Relaxed structures from a DFT study of these cases:
- a 2-atom Sb cluster on bare MgO(100)
- a single Sb adatom on bare MgO(100)
- a 3-atom Sb cluster on bare MgO(100)
- a 4-atom Sb cluster on bare MgO(100)
- a 5-atom Sb cluster on bare MgO(100)
- a 6-atom Sb cluster on bare MgO(100)

They can include metastable forms and reference structures, such as a clean host or a free molecule. Learned potentials proposed many of the starting structures, and made any amorphous part.

A slab (Mg48O48Sb6), relaxed in r2SCAN+rVV10 with the first 32 atoms held:
102
Lattice="11.8655 0 0 0 11.8655 0 0 0 22.7" pbc="T T F"
O 1.465 1.476 2
O 4.431 1.476 2
O 7.398 1.476 2
O 10.364 1.476 2
Mg 2.948 2.96 2.04
Mg 5.915 2.96 2.04
Mg 8.881 2.96 2.04
Mg 11.847 2.96 2.04
O 1.465 4.443 2
O 4.431 4.443 2
O 7.398 4.443 2
O 10.364 4.443 2
Mg 2.948 5.926 2.04
Mg 5.915 5.926 2.04
Mg 8.881 5.926 2.04
Mg 11.847 5.926 2.04
O 1.465 7.409 2
O 4.431 7.409 2
O 7.398 7.409 2
O 10.364 7.409 2
Mg 2.948 8.892 2.04
Mg 5.915 8.892 2.04
Mg 8.881 8.892 2.04
Mg 11.847 8.892 2.04
O 1.465 10.376 2
O 4.431 10.376 2
O 7.398 10.376 2
O 10.364 10.376 2
Mg 2.948 11.859 2.04
Mg 5.915 11.859 2.04
Mg 8.881 11.859 2.04
Mg 11.847 11.859 2.04
Mg 1.464 1.477 4.121
Mg 4.43 1.477 4.12
Mg 7.4 1.476 4.12
Mg 10.365 1.476 4.12
O 2.948 2.958 4.12
O 5.915 2.959 4.118
O 8.882 2.957 4.119
O 11.847 2.957 4.118
Mg 1.464 4.441 4.121
Mg 4.429 4.443 4.121
Mg 7.401 4.442 4.118
Mg 10.366 4.441 4.121
O 2.952 5.93 4.13
O 5.912 5.934 4.131
O 8.88 5.927 4.124
O 11.847 5.925 4.118
Mg 1.464 7.406 4.122
Mg 4.427 7.409 4.119
Mg 7.402 7.408 4.122
Mg 10.365 7.407 4.119
O 2.951 8.891 4.125
O 5.912 8.888 4.132
O 8.879 8.893 4.122
O 11.847 8.893 4.119
Mg 1.462 10.378 4.119
Mg 4.431 10.378 4.122
Mg 7.398 10.377 4.122
Mg 10.366 10.377 4.12
O 2.949 11.858 4.121
O 5.915 11.858 4.122
O 8.88 11.858 4.122
O 11.847 11.859 4.119
O 1.465 1.475 6.241
O 4.432 1.477 6.243
O 7.398 1.476 6.243
O 10.365 1.474 6.24
Mg 2.943 2.956 6.209
Mg 5.915 2.953 6.196
Mg 8.889 2.954 6.205
Mg 11.848 2.957 6.207
O 1.459 4.435 6.229
O 4.43 4.437 6.225
O 7.406 4.434 6.224
O 10.37 4.436 6.229
Mg 2.931 5.904 6.233
Mg 5.921 5.919 6.215
Mg 8.893 5.911 6.226
Mg 11.848 5.918 6.207
O 1.46 7.409 6.231
O 7.4 7.415 6.25
O 10.369 7.408 6.232
Mg 2.928 8.916 6.2
Mg 5.92 8.91 6.215
Mg 8.89 8.906 6.202
Mg 11.847 8.896 6.206
O 1.46 10.381 6.233
O 4.432 10.378 6.242
O 7.398 10.379 6.244
O 10.366 10.378 6.236
Mg 2.946 11.863 6.206
Mg 5.915 11.863 6.206
Mg 8.883 11.861 6.206
Mg 11.847 11.86 6.203
O 4.427 7.416 6.285
Sb 3.436 7.65 9.083
Sb 8.851 7.511 9.231
Sb 6.022 4.996 9.251
Sb 3.102 5.135 9.844
Sb 8.942 4.947 9.865
Sb 6.106 7.487 10.257

A slab (Mg48O48Sb6), relaxed in r2SCAN+rVV10 with the first 32 atoms held:
102
Lattice="11.8655 0 0 0 11.8655 0 0 0 22.7" pbc="T T F"
O 1.465 1.476 2
O 4.431 1.476 2
O 7.398 1.476 2
O 10.364 1.476 2
Mg 2.948 2.96 2.04
Mg 5.915 2.96 2.04
Mg 8.881 2.96 2.04
Mg 11.847 2.96 2.04
O 1.465 4.443 2
O 4.431 4.443 2
O 7.398 4.443 2
O 10.364 4.443 2
Mg 2.948 5.926 2.04
Mg 5.915 5.926 2.04
Mg 8.881 5.926 2.04
Mg 11.847 5.926 2.04
O 1.465 7.409 2
O 4.431 7.409 2
O 7.398 7.409 2
O 10.364 7.409 2
Mg 2.948 8.892 2.04
Mg 5.915 8.892 2.04
Mg 8.881 8.892 2.04
Mg 11.847 8.892 2.04
O 1.465 10.376 2
O 4.431 10.376 2
O 7.398 10.376 2
O 10.364 10.376 2
Mg 2.948 11.859 2.04
Mg 5.915 11.859 2.04
Mg 8.881 11.859 2.04
Mg 11.847 11.859 2.04
Mg 1.467 1.484 4.133
Mg 4.437 1.488 4.129
Mg 7.401 1.49 4.118
Mg 10.357 1.488 4.117
O 2.943 2.953 4.114
O 5.92 2.96 4.114
O 8.884 2.963 4.114
O 11.844 2.957 4.116
Mg 1.467 4.443 4.12
Mg 4.434 4.442 4.122
Mg 7.394 4.441 4.118
Mg 10.36 4.441 4.119
O 2.944 5.932 4.111
O 5.92 5.93 4.112
O 8.882 5.926 4.113
O 11.84 5.924 4.11
Mg 1.464 7.4 4.126
Mg 4.433 7.4 4.131
Mg 7.401 7.397 4.118
Mg 10.357 7.398 4.115
O 5.898 8.91 4.135
O 8.881 8.888 4.111
O 11.863 8.911 4.134
Mg 1.47 10.376 4.098
Mg 4.428 10.376 4.098
Mg 7.402 10.377 4.119
Mg 10.36 10.376 4.118
O 0 11.844 4.138
O 5.897 11.838 4.134
O 8.885 11.86 4.108
O 2.948 8.928 4.183
O 2.947 11.823 4.181
Mg 5.978 0.048 6.215
Mg 11.786 0.048 6.21
O 1.444 1.487 6.22
O 4.452 1.482 6.185
O 7.422 1.477 6.201
O 10.355 1.485 6.229
Mg 2.954 2.98 6.223
Mg 8.879 2.963 6.218
Mg 11.845 2.974 6.207
O 1.461 4.442 6.232
O 4.417 4.449 6.197
O 10.363 4.444 6.233
O 7.407 4.45 6.216
Mg 2.948 5.91 6.225
Mg 5.908 5.915 6.224
Mg 8.882 5.923 6.209
Mg 11.844 5.911 6.201
O 1.431 7.394 6.185
O 4.458 7.4 6.2
O 7.413 7.403 6.226
O 10.35 7.401 6.228
Mg 5.977 8.84 6.208
Mg 11.787 8.836 6.207
Mg 8.88 8.892 6.2
O 7.402 10.375 6.209
O 10.363 10.374 6.208
Mg 8.88 11.86 6.198
Mg 2.959 0.105 6.315
Mg 5.913 2.973 6.255
Mg 2.944 8.773 6.321
O 1.457 10.387 6.482
O 4.446 10.375 6.503
Sb 1.117 10.412 8.714
Sb 4.772 10.269 8.764
Sb 6.536 4.393 9.246
Sb 2.815 8.357 9.39
Sb 5.792 1.977 9.46
Sb 3.117 0.484 9.562

A slab (Mg48O48Sb6), relaxed in r2SCAN+rVV10 with the first 32 atoms held:
102
Lattice="11.8655 0 0 0 11.8655 0 0 0 22.7" pbc="T T F"
O 1.465 1.476 2
O 4.431 1.476 2
O 7.398 1.476 2
O 10.364 1.476 2
Mg 2.948 2.96 2.04
Mg 5.915 2.96 2.04
Mg 8.881 2.96 2.04
Mg 11.847 2.96 2.04
O 1.465 4.443 2
O 4.431 4.443 2
O 7.398 4.443 2
O 10.364 4.443 2
Mg 2.948 5.926 2.04
Mg 5.915 5.926 2.04
Mg 8.881 5.926 2.04
Mg 11.847 5.926 2.04
O 1.465 7.409 2
O 4.431 7.409 2
O 7.398 7.409 2
O 10.364 7.409 2
Mg 2.948 8.892 2.04
Mg 5.915 8.892 2.04
Mg 8.881 8.892 2.04
Mg 11.847 8.892 2.04
O 1.465 10.376 2
O 4.431 10.376 2
O 7.398 10.376 2
O 10.364 10.376 2
Mg 2.948 11.859 2.04
Mg 5.915 11.859 2.04
Mg 8.881 11.859 2.04
Mg 11.847 11.859 2.04
Mg 1.459 1.48 4.107
Mg 4.426 1.476 4.129
Mg 7.403 1.476 4.129
Mg 10.37 1.472 4.107
O 2.954 2.961 4.117
O 5.928 2.97 4.14
O 8.868 2.969 4.129
O 11.848 2.961 4.108
Mg 1.465 4.444 4.119
Mg 4.431 4.442 4.128
Mg 7.403 4.441 4.092
Mg 10.368 4.445 4.119
O 2.952 5.929 4.117
O 5.929 5.913 4.138
O 8.868 5.914 4.136
O 11.849 5.93 4.112
Mg 1.461 7.409 4.122
Mg 4.424 7.414 4.126
Mg 7.405 7.404 4.127
Mg 10.368 7.409 4.122
O 2.961 8.904 4.136
O 5.9 8.905 4.138
O 8.877 8.889 4.117
O 11.846 8.888 4.112
Mg 1.461 10.373 4.119
Mg 4.426 10.378 4.091
Mg 7.398 10.376 4.128
Mg 10.364 10.375 4.119
O 2.961 11.849 4.129
O 5.901 11.849 4.14
O 8.876 11.858 4.118
O 11.846 11.858 4.108
Mg 2.898 0.033 6.223
Mg 5.955 0.035 6.242
O 1.457 1.484 6.189
O 4.42 1.472 6.225
O 7.409 1.481 6.225
O 10.372 1.47 6.19
Mg 5.874 2.917 6.242
Mg 8.931 2.92 6.224
Mg 2.945 2.976 6.223
Mg 11.855 2.977 6.214
O 1.471 4.447 6.222
O 4.442 4.449 6.232
O 10.371 4.446 6.184
Mg 2.94 5.922 6.209
Mg 11.854 5.925 6.211
Mg 5.872 5.969 6.227
O 1.456 7.399 6.231
O 4.425 7.42 6.214
O 7.404 7.398 6.214
O 10.373 7.419 6.231
Mg 5.957 8.849 6.227
Mg 8.889 8.896 6.209
Mg 11.84 8.894 6.211
O 1.458 10.372 6.184
O 7.387 10.37 6.233
O 10.358 10.371 6.222
Mg 8.884 11.843 6.224
Mg 11.84 11.841 6.214
Mg 8.934 5.967 6.256
Mg 2.896 8.852 6.256
O 7.412 4.414 6.384
O 4.418 10.405 6.384
Sb 7.351 4.508 8.653
Sb 4.477 10.309 8.653
Sb 10.476 1.379 9.17
Sb 1.346 1.569 9.172
Sb 9.908 4.099 9.516
Sb 1.918 10.715 9.513

A slab (Mg48O48Sb6), relaxed in PBEsol with the first 32 atoms held:
102
Lattice="11.8655 0 0 0 11.8655 0 0 0 22.7" pbc="T T F"
O 1.465 1.476 2
O 4.431 1.476 2
O 7.398 1.476 2
O 10.364 1.476 2
Mg 2.948 2.96 2.04
Mg 5.915 2.96 2.04
Mg 8.881 2.96 2.04
Mg 11.847 2.96 2.04
O 1.465 4.443 2
O 4.431 4.443 2
O 7.398 4.443 2
O 10.364 4.443 2
Mg 2.948 5.926 2.04
Mg 5.915 5.926 2.04
Mg 8.881 5.926 2.04
Mg 11.847 5.926 2.04
O 1.465 7.409 2
O 4.431 7.409 2
O 7.398 7.409 2
O 10.364 7.409 2
Mg 2.948 8.892 2.04
Mg 5.915 8.892 2.04
Mg 8.881 8.892 2.04
Mg 11.847 8.892 2.04
O 1.465 10.376 2
O 4.431 10.376 2
O 7.398 10.376 2
O 10.364 10.376 2
Mg 2.948 11.859 2.04
Mg 5.915 11.859 2.04
Mg 8.881 11.859 2.04
Mg 11.847 11.859 2.04
Mg 1.464 1.48 4.134
Mg 4.431 1.48 4.132
Mg 7.401 1.478 4.133
Mg 10.365 1.477 4.13
O 2.949 2.961 4.133
O 5.917 2.96 4.129
O 8.883 2.955 4.127
O 11.848 2.956 4.128
Mg 1.465 4.441 4.14
Mg 4.43 4.444 4.145
Mg 7.405 4.441 4.13
Mg 10.366 4.441 4.134
O 8.881 5.926 4.132
O 11.849 5.926 4.133
Mg 1.463 7.401 4.148
Mg 4.426 7.405 4.098
Mg 7.403 7.406 4.143
Mg 10.362 7.405 4.131
O 8.879 8.894 4.134
O 11.847 8.892 4.135
Mg 1.455 10.383 4.129
Mg 4.432 10.381 4.138
Mg 7.402 10.379 4.134
Mg 10.363 10.375 4.136
O 2.947 11.857 4.13
O 5.916 11.857 4.131
O 8.88 11.857 4.132
O 11.845 11.859 4.129
O 2.962 5.94 4.162
O 5.901 5.943 4.153
O 2.959 8.882 4.15
O 5.899 8.88 4.154
Mg 2.946 0.007 6.227
Mg 5.915 0.004 6.226
Mg 2.947 2.954 6.244
Mg 5.918 2.952 6.226
Mg 8.892 2.953 6.228
Mg 11.847 2.956 6.23
O 4.44 4.438 6.245
O 7.418 4.428 6.232
O 10.371 4.434 6.249
Mg 11.845 5.914 6.238
O 7.397 7.415 6.247
Mg 5.953 8.931 6.246
Mg 8.883 8.897 6.237
Mg 11.839 8.896 6.237
Mg 2.888 8.954 6.226
Mg 8.884 11.862 6.229
Mg 11.843 11.864 6.226
O 1.465 1.475 6.265
O 4.433 1.476 6.265
O 7.399 1.475 6.267
O 10.365 1.472 6.264
O 1.453 4.428 6.254
Mg 2.91 5.867 6.314
Mg 5.956 5.895 6.261
Mg 8.892 5.909 6.259
O 1.461 7.411 6.26
O 10.366 7.407 6.268
O 1.449 10.393 6.253
O 4.432 10.38 6.257
O 7.402 10.384 6.269
O 10.361 10.375 6.267
O 4.437 7.416 6.483
Sb 3.964 7.803 8.74
Sb 6.235 4.899 9.226
Sb 9.417 7.227 9.37
Sb 3.417 5.431 9.904
Sb 6.559 7.453 10.026
Sb 9.026 4.718 10.157

A slab (Mg48O48Sb6), relaxed in rev-vdW-DF2 with the first 32 atoms held:
102
Lattice="11.8655 0 0 0 11.8655 0 0 0 22.7" pbc="T T F"
O 1.465 1.476 2
O 4.431 1.476 2
O 7.398 1.476 2
O 10.364 1.476 2
Mg 2.948 2.96 2.04
Mg 5.915 2.96 2.04
Mg 8.881 2.96 2.04
Mg 11.847 2.96 2.04
O 1.465 4.443 2
O 4.431 4.443 2
O 7.398 4.443 2
O 10.364 4.443 2
Mg 2.948 5.926 2.04
Mg 5.915 5.926 2.04
Mg 8.881 5.926 2.04
Mg 11.847 5.926 2.04
O 1.465 7.409 2
O 4.431 7.409 2
O 7.398 7.409 2
O 10.364 7.409 2
Mg 2.948 8.892 2.04
Mg 5.915 8.892 2.04
Mg 8.881 8.892 2.04
Mg 11.847 8.892 2.04
O 1.465 10.376 2
O 4.431 10.376 2
O 7.398 10.376 2
O 10.364 10.376 2
Mg 2.948 11.859 2.04
Mg 5.915 11.859 2.04
Mg 8.881 11.859 2.04
Mg 11.847 11.859 2.04
Mg 4.43 1.477 4.15
Mg 7.4 1.476 4.15
Mg 10.365 1.477 4.15
O 5.915 2.959 4.149
O 8.881 2.958 4.149
O 11.847 2.957 4.149
Mg 7.401 4.443 4.149
O 11.847 5.925 4.148
Mg 4.427 7.408 4.148
Mg 10.364 7.407 4.15
O 11.847 8.893 4.149
Mg 1.462 10.378 4.149
Mg 10.365 10.377 4.15
O 11.847 11.86 4.149
Mg 1.464 1.477 4.151
O 2.949 2.958 4.15
Mg 1.464 4.441 4.152
Mg 4.429 4.443 4.152
Mg 10.365 4.442 4.151
O 2.952 5.929 4.16
O 5.912 5.933 4.161
O 8.88 5.927 4.155
Mg 1.464 7.406 4.153
Mg 7.402 7.408 4.152
O 2.951 8.891 4.155
O 5.912 8.888 4.162
O 8.879 8.893 4.152
Mg 4.431 10.378 4.152
Mg 7.398 10.377 4.152
O 2.949 11.859 4.151
O 5.915 11.858 4.152
O 8.88 11.858 4.152
O 1.465 1.475 6.3
O 4.431 1.477 6.302
O 7.398 1.477 6.302
O 10.364 1.474 6.299
Mg 2.943 2.956 6.271
Mg 5.915 2.953 6.257
Mg 8.888 2.954 6.266
Mg 11.848 2.957 6.269
O 1.46 4.436 6.289
O 4.431 4.438 6.287
O 7.404 4.435 6.286
O 10.369 4.437 6.29
Mg 2.932 5.905 6.297
Mg 5.922 5.92 6.277
Mg 8.892 5.912 6.288
Mg 11.848 5.919 6.268
O 1.459 7.409 6.29
O 4.428 7.415 6.346
O 7.4 7.414 6.307
O 10.369 7.408 6.293
Mg 2.929 8.915 6.262
Mg 5.92 8.909 6.276
Mg 8.889 8.905 6.264
Mg 11.847 8.896 6.267
O 1.46 10.381 6.292
O 4.432 10.379 6.3
O 7.398 10.379 6.303
O 10.365 10.377 6.295
Mg 2.946 11.863 6.267
Mg 5.914 11.863 6.267
Mg 8.883 11.861 6.268
Mg 11.847 11.86 6.265
Sb 3.433 7.656 9.175
Sb 6.041 4.979 9.331
Sb 8.905 7.507 9.331
Sb 3.097 5.113 9.941
Sb 8.982 4.912 9.965
Sb 6.13 7.489 10.36

A slab (Mg48O48Sb6), relaxed in PBEsol with the first 32 atoms held:
102
Lattice="11.8655 0 0 0 11.8655 0 0 0 22.7" pbc="T T F"
O 1.465 1.476 2
O 4.431 1.476 2
O 7.398 1.476 2
O 10.364 1.476 2
Mg 2.948 2.96 2.04
Mg 5.915 2.96 2.04
Mg 8.881 2.96 2.04
Mg 11.847 2.96 2.04
O 1.465 4.443 2
O 4.431 4.443 2
O 7.398 4.443 2
O 10.364 4.443 2
Mg 2.948 5.926 2.04
Mg 5.915 5.926 2.04
Mg 8.881 5.926 2.04
Mg 11.847 5.926 2.04
O 1.465 7.409 2
O 4.431 7.409 2
O 7.398 7.409 2
O 10.364 7.409 2
Mg 2.948 8.892 2.04
Mg 5.915 8.892 2.04
Mg 8.881 8.892 2.04
Mg 11.847 8.892 2.04
O 1.465 10.376 2
O 4.431 10.376 2
O 7.398 10.376 2
O 10.364 10.376 2
Mg 2.948 11.859 2.04
Mg 5.915 11.859 2.04
Mg 8.881 11.859 2.04
Mg 11.847 11.859 2.04
Mg 1.465 1.476 4.136
Mg 4.43 1.477 4.133
Mg 7.399 1.476 4.132
Mg 10.364 1.476 4.134
O 2.951 2.96 4.143
O 5.913 2.96 4.142
O 8.88 2.96 4.135
O 11.847 2.96 4.133
Mg 1.465 4.443 4.137
Mg 4.43 4.442 4.134
Mg 7.399 4.443 4.133
Mg 10.364 4.444 4.135
O 2.95 5.925 4.138
O 5.914 5.926 4.134
O 8.881 5.926 4.134
O 11.847 5.926 4.133
Mg 1.464 7.409 4.136
Mg 4.43 7.409 4.135
Mg 7.399 7.41 4.134
Mg 10.364 7.409 4.135
O 2.949 8.892 4.135
O 5.914 8.892 4.135
O 8.881 8.893 4.134
O 11.847 8.892 4.133
Mg 1.464 10.376 4.135
Mg 4.429 10.375 4.135
Mg 7.399 10.374 4.133
Mg 10.365 10.375 4.134
O 2.949 11.859 4.138
O 5.914 11.858 4.134
O 8.881 11.858 4.133
O 11.847 11.859 4.134
Mg 5.925 2.961 6.247
Mg 8.887 2.961 6.232
Mg 11.844 2.96 6.227
Mg 2.939 5.933 6.239
Mg 5.92 5.938 6.224
Mg 8.885 5.93 6.231
Mg 11.845 5.928 6.229
Mg 2.946 8.892 6.231
Mg 5.915 8.892 6.229
Mg 8.883 8.892 6.228
Mg 11.846 8.892 6.228
Mg 5.92 11.846 6.221
Mg 2.938 11.85 6.24
Mg 8.886 11.855 6.23
Mg 11.845 11.857 6.229
O 1.459 1.475 6.264
O 4.441 1.469 6.27
O 7.401 1.471 6.261
O 10.363 1.476 6.27
Mg 2.936 2.96 6.253
O 1.458 4.445 6.263
O 4.44 4.45 6.273
O 7.402 4.448 6.26
O 10.363 4.444 6.27
O 1.462 7.411 6.269
O 4.431 7.41 6.273
O 7.399 7.411 6.269
O 10.364 7.41 6.27
O 1.462 10.373 6.269
O 4.432 10.374 6.273
O 7.399 10.374 6.27
O 10.364 10.374 6.269
Sb 3.774 1.481 9.232
Sb 3.725 4.331 9.261
Sb 6.659 1.521 9.511
Sb 6.611 4.363 9.516
Sb 3.457 2.877 11.73
Sb 6.315 2.932 11.984

A slab (Mg48O48Sb6), relaxed in rev-vdW-DF2 with the first 32 atoms held:
102
Lattice="11.8655 0 0 0 11.8655 0 0 0 22.7" pbc="T T F"
O 1.465 1.476 2
O 4.431 1.476 2
O 7.398 1.476 2
O 10.364 1.476 2
Mg 2.948 2.96 2.04
Mg 5.915 2.96 2.04
Mg 8.881 2.96 2.04
Mg 11.847 2.96 2.04
O 1.465 4.443 2
O 4.431 4.443 2
O 7.398 4.443 2
O 10.364 4.443 2
Mg 2.948 5.926 2.04
Mg 5.915 5.926 2.04
Mg 8.881 5.926 2.04
Mg 11.847 5.926 2.04
O 1.465 7.409 2
O 4.431 7.409 2
O 7.398 7.409 2
O 10.364 7.409 2
Mg 2.948 8.892 2.04
Mg 5.915 8.892 2.04
Mg 8.881 8.892 2.04
Mg 11.847 8.892 2.04
O 1.465 10.376 2
O 4.431 10.376 2
O 7.398 10.376 2
O 10.364 10.376 2
Mg 2.948 11.859 2.04
Mg 5.915 11.859 2.04
Mg 8.881 11.859 2.04
Mg 11.847 11.859 2.04
Mg 4.43 1.477 4.15
Mg 7.399 1.476 4.148
O 8.882 2.959 4.15
O 11.846 2.96 4.15
Mg 7.399 4.443 4.149
Mg 7.399 10.374 4.15
Mg 1.465 1.477 4.152
Mg 10.365 1.476 4.15
O 2.951 2.96 4.157
O 5.913 2.959 4.154
Mg 1.465 4.442 4.152
Mg 4.43 4.442 4.15
Mg 10.364 4.444 4.15
O 2.949 5.926 4.154
O 5.914 5.927 4.15
O 8.881 5.927 4.151
O 11.847 5.927 4.151
Mg 1.464 7.409 4.152
Mg 4.43 7.41 4.151
Mg 7.399 7.41 4.151
Mg 10.364 7.409 4.151
O 2.949 8.892 4.153
O 5.914 8.893 4.153
O 8.881 8.892 4.151
O 11.847 8.892 4.151
Mg 1.464 10.376 4.152
Mg 4.43 10.375 4.151
Mg 10.365 10.375 4.151
O 2.95 11.859 4.154
O 5.914 11.858 4.151
O 8.881 11.858 4.151
O 11.847 11.858 4.151
O 1.46 1.476 6.291
O 4.439 1.472 6.305
O 7.401 1.474 6.289
O 10.363 1.476 6.302
Mg 2.94 2.96 6.285
Mg 5.925 2.959 6.271
Mg 8.885 2.96 6.262
Mg 11.845 2.96 6.263
O 1.46 4.444 6.291
O 4.438 4.447 6.304
O 7.401 4.446 6.287
O 10.363 4.443 6.302
Mg 2.94 5.931 6.27
Mg 5.919 5.934 6.257
Mg 8.883 5.928 6.267
Mg 11.846 5.927 6.266
O 1.463 7.41 6.3
O 4.432 7.409 6.305
O 7.398 7.41 6.3
O 10.364 7.41 6.301
Mg 2.947 8.892 6.269
Mg 5.915 8.892 6.268
Mg 8.882 8.892 6.266
Mg 11.847 8.892 6.266
O 1.463 10.374 6.3
O 4.432 10.376 6.304
O 7.399 10.375 6.301
O 10.364 10.375 6.301
Mg 5.921 11.85 6.253
Mg 2.941 11.853 6.271
Mg 8.884 11.857 6.266
Mg 11.846 11.858 6.266
Sb 3.55 1.52 9.43
Sb 3.526 4.404 9.426
Sb 6.461 1.54 9.674
Sb 6.436 4.418 9.669
Sb 3.265 2.963 11.93
Sb 6.163 2.985 12.168
